First-principles data

1. amorphous InGaZnO4, O atom (bonded to 1 In, 1 Ga and 2 Zn; 3.56 Å from the defect) at an O vacancy holding one H (charge -1; as H on metal; the missing O was bonded to 3 In; nearest metals In at 1.9 Å, In at 2.0 Å, In at 2.2 Å, Zn at 3.0 Å and In at 3.1 Å): HSE06 on r2SCAN geometries (remark: such values missed their lab check; a learned potential made the glass; it may ionize in a larger cell; metals trap two of the electrons, and in HSE06 such forms are almost never as stable as charge +1; the sign means little, as η is near 1) quadrupole coupling C_Q of ¹⁷O -1.30 MHz